Computed values

We ran r2SCAN on Br2 Cl1 Na3 [P3̄m1, trigonal] (remark: without LO-TO splitting) and found that its highest optical phonon frequency at Γ is 217 1/cm.

We ran r2SCAN on Bi1 O8 Sr3 V1 [R3m, rhombohedral] and found that its formation energy from the elements is -2.48 eV/atom.

When Au1 Br1 Cl1 I1 Na4 [P2/m, monoclinic] (uniaxially strained by +1.6% along [001], zero transverse strain) is calculated with HSE06, the theoretical lowest direct bandgap is 2.865 eV.

When Mg5Ag [R32] is calculated with HSE06, the D(E) averaged from about 0.2 eV below to about 0.2 eV above EF is 0.243 states/eV per atom.